Task: estimate the HSE06 ΔSCF on r²SCAN+rVV10 geometries result for a surface O atom (bonded to H and Si, and to Si of the adsorbate; donating an H bond to O; level with the adsorbate-free surface's top heavy atom) beside intact adsorbed SiCl2 on SiO2(101) (α-cristobalite, single SiOH: 4.9 nm⁻²) (adsorbed at an areal density of 0.61/nm²) (remark: its lab check passed, but had no case like this; at best metastable, as a reacted form is lower).
Answer: core-level O 1s binding energy (from the vacuum level of the adsorbate-free surface, calibrated to one measured line) 539.52 eV and core-level O 1s binding-energy shift (relative to the substrate's own line) 1.56 eV